First-principles data

With r2SCAN, an upper bound, we obtain for ZnCdNa$_2$F$_6$ (R3, No. 146) a stabilisation energy of the polar phase relative to the non-polar reference of 8.8 meV/atom and a polarization switching barrier of 16.8 meV/atom.

Calculations on NbI$_3$Cl$_2$ (Imm2, No. 44) with r2SCAN+rVV10, an upper bound yield a stabilisation energy of the polar phase relative to the non-polar reference of 79.0 meV/atom and a polarization switching barrier of 79.0 meV/atom.

Calculations on AsI$_6$P (P3, No. 143) with r2SCAN+rVV10 yield a stabilisation energy of the polar phase relative to the non-polar reference of 112.1 meV/atom and a polarization switching barrier of 112.1 meV/atom.

With r2SCAN+rVV10, we obtain for Hg$_2$PbBr$_3$Cl$_3$ (R3, No. 146) a stabilisation energy of the polar phase relative to the non-polar reference of 45.2 meV/atom and a polarization switching barrier of 45.2 meV/atom.

Calculations on Sn$_2$NaKO$_3$ (P1, No. 1) with DFT (PBEsol) yield a stabilisation energy of the polar phase relative to the non-polar reference of 11.8 meV/atom and a polarization switching barrier of 16.3 meV/atom.

With r2SCAN meta-GGA, we obtain for AuBi$_2$PrO$_4$ (P4/mmm, No. 123) a stabilisation energy of the polar phase relative to the non-polar reference of 0.0 meV/atom and a polarization switching barrier of 0.0 meV/atom.

Calculations on indium oxyhydroxide (InO(OH)) (Pmn2$_1$, No. 31) with r2SCAN+rVV10 yield a stabilisation energy of the polar phase relative to the non-polar reference of 14.2 meV/atom and a polarization switching barrier of 14.2 meV/atom.

Calculations on MnMg$_3$Se$_4$ (P$\bar{4}$3m, No. 215) with r2SCAN+rVV10 yield a stabilisation energy of the polar phase relative to the non-polar reference of 0.0 meV/atom and a polarization switching barrier of 0.0 meV/atom.

Calculations on Nb$_3$Na$_2$RbO$_9$ (P3c1, No. 158) with r2SCAN+rVV10, an upper bound yield a stabilisation energy of the polar phase relative to the non-polar reference of 9.1 meV/atom and a polarization switching barrier of 9.1 meV/atom.

Calculations on lanthanum diarsenide (LaAs$_2$) (P1, No. 1) with r2SCAN+rVV10, an upper bound yield a stabilisation energy of the polar phase relative to the non-polar reference of 59.5 meV/atom and a polarization switching barrier of 59.5 meV/atom.

With r2SCAN+D4, we obtain for AlO(OH) (Pmn21) a stabilisation energy of the polar phase relative to the non-polar reference of 13.7 meV/atom and a polarization switching barrier of 13.7 meV/atom.

Calculations on SnCs$_2$S$_3$ (Cmcm, No. 63) with r2SCAN+rVV10, an upper bound yield a stabilisation energy of the polar phase relative to the non-polar reference of 0.0 meV/atom and a polarization switching barrier of 0.0 meV/atom.

With r2SCAN meta-GGA, we obtain for Pb$_2$LiNaF$_6$ (R3, No. 146) a stabilisation energy of the polar phase relative to the non-polar reference of -7.7 meV/atom and a polarization switching barrier of 32.9 meV/atom.

Calculations on AlSO5H (C2/c, no. 15) with r2SCAN+rVV10 yield a stabilisation energy of the polar phase relative to the non-polar reference of 0.0 meV/atom and a polarization switching barrier of 0.0 meV/atom.

With r2SCAN+rVV10, an upper bound, we obtain for Sn$_2$CaF$_6$ (P1, No. 1) a stabilisation energy of the polar phase relative to the non-polar reference of -4.3 meV/atom.

With r2SCAN, an upper bound, we obtain for Al$_3$ScC$_3$ (P6$_3$/mmc, No. 194) a stabilisation energy of the polar phase relative to the non-polar reference of 0.0 meV/atom and a polarization switching barrier of 0.0 meV/atom.